DFT results

r2SCAN meta-GGA run on InAlAsSb (11-20) surface (R3m, No. 160), slab thickness = 7.8 Å finished: electronic density of states near the Fermi level (within about 0.2 eV) = 0.248 states/eV per atom
PW91 run on tetragonal BaNi2As2 (I4/mmm, No. 139) finished: electronic density of states near the Fermi level (within about 0.2 eV) = 0.761 states/eV per atom
DFT (PBEsol) run on LiTiO2, (001)-oriented film, ≈8 Å thick, Ti → Ni substitution at the outermost Ti sites finished: electronic density of states near the Fermi level (within about 0.2 eV) = 0.298 states/eV per atom, spin polarization near the Fermi level = -45.77 %, largest local magnetic moment (spin contribution) = 1.055 Bohr magnetons
DFT (PBE) run on LaCu2 (P6/mmm, No. 191) finished: electronic density of states near the Fermi level (within about 0.2 eV) = 0.613 states/eV per atom, mean Fermi speed = 5.341 10⁵ m/s
DFT (PBE) run on Hf2ZrCN2 (10-10) surface (P-3m1, No. 164), slab thickness = 8.4 Å finished: electronic density of states near the Fermi level (within about 0.2 eV) = 0.326 states/eV per atom
DFT (PBEsol) run on Pt2Mo-type VNi2 (0 1 0) surface (Immm, No. 71), slab thickness = 5.3 Å finished: electronic density of states near the Fermi level (within about 0.2 eV) = 1.745 states/eV per atom
RPBE run on CoCu (11-20) surface (P-6m2, No. 187), slab thickness = 12.3 Å finished: electronic density of states near the Fermi level (within about 0.2 eV) = 0.998 states/eV per atom, spin polarization near the Fermi level = -64.96 %, largest local magnetic moment (spin contribution) = 1.825 Bohr magnetons
DFT-LDA run on L12 YIn3 finished: electronic density of states near the Fermi level (within about 0.2 eV) = 0.467 states/eV per atom
PW91 run on ZrWC2, (11-20)-oriented film, approximately 9 Å thick, indexed in the unit cell of the ordered structure finished: electronic density of states near the Fermi level (within about 0.2 eV) = 0.532 states/eV per atom
r2SCAN meta-GGA run on Fe3Co2 (R-3m, No. 166) finished: electronic density of states near the Fermi level (within about 0.2 eV) = 0.458 states/eV per atom, spin polarization near the Fermi level = -41.31 %, largest local magnetic moment (spin contribution) = 2.884 Bohr magnetons
DFT-LDA run on iron diantimonide (Pnnm, No. 58) (remark: doubtful) finished: electronic density of states near the Fermi level (within about 0.2 eV) = 0.614 states/eV per atom
DFT (PBEsol) run on NbW3 (0 1 0) surface (Cmmm, No. 65), slab thickness = 6.8 Å finished: electronic density of states near the Fermi level (within about 0.2 eV) = 0.979 states/eV per atom